We ran ωB97M-V//ωB97X-D3(BJ) on gaseous TaCl2(NH2) (name: amidodichlorotantalum) (remark: a ground state's spin is unsure; spin-contaminated) and found that its ground-state spin multiplicity is 1.
When gaseous Ga(SiH3)2⁺ (cation of: bis(silyl)gallium) is calculated with ωB97M-V//ωB97X-D3(BJ), the ground-state spin multiplicity is 1.
When gaseous Hf(MeCp)Me(OMe)⁻ (anion of: methoxo(methyl)(methylcyclopentadienyl)hafnium) is calculated with ωB97M-V//ωB97X-D3(BJ) (remark: more diffuse functions might bind the anion more), the ground-state spin multiplicity is 1.
When gaseous LaS⁻ (anion of: lanthanum monosulfide) is calculated with ωB97M-V//ωB97X-D3(BJ), the ground-state spin multiplicity is 1.
When gaseous Rh(acac)(C4H6)⁺ (cation of: (acetylacetonato)(butadiene)rhodium) is calculated with ωB97M-V//ωB97X-D3(BJ), the ground-state spin multiplicity is 2.
We ran ωB97M-V//ωB97X-D3(BJ) on gaseous WCl5(NCMe)⁺ (cation of: (acetonitrile)pentachlorotungsten) and found that its ground-state spin multiplicity is 1.
We ran ωB97M-V//ωB97X-D3(BJ) on gaseous MoH5⁺ (rearranged, cation of: molybdenum pentahydride) and found that its ground-state spin multiplicity is 3.
We ran ωB97M-V//ωB97X-D3(BJ) on gaseous IrCl2⁺ (cation of: iridium dichloride) and found that its ground-state spin multiplicity is 5.
When gaseous Mo(Me-amd)2⁺ (cation of: bis(N,N'-dimethylacetamidinato)molybdenum) is calculated with ωB97M-V//ωB97X-D3(BJ), the ground-state spin multiplicity is 4.
When gaseous VBr3 (name: vanadium tribromide) is calculated with ωB97M-V//ωB97X-D3(BJ), the ground-state spin multiplicity is 3.
We ran ωB97M-V//ωB97X-D3(BJ) on gaseous Ir(C2H4)(CO)⁺ (cation of: carbonyl(ethylene)iridium) and found that its ground-state spin multiplicity is 1.
When gaseous Ni(MeCp)H⁻ (anion of: hydrido(methylcyclopentadienyl)nickel) is calculated with ωB97M-V//ωB97X-D3(BJ), the ground-state spin multiplicity is 2.
When gaseous SbS2⁺ (rearranged, cation of: antimony disulfide) is calculated with ωB97M-V//ωB97X-D3(BJ), the ground-state spin multiplicity is 1.
When gaseous Co(CH3)(CO)2 is calculated with ωB97M-V//ωB97X-D3(BJ), the ground-state spin multiplicity is 3.
We ran ωB97M-V//ωB97X-D3(BJ) on gaseous HfI(NMe2)2⁻ (anion of: bis(dimethylamido)iodohafnium) and found that its ground-state spin multiplicity is 1.
When gaseous TiCl2(NEtMe)⁻ (anion of: dichloro(ethylmethylamido)titanium) is calculated with ωB97M-V//ωB97X-D3(BJ), the ground-state spin multiplicity is 3.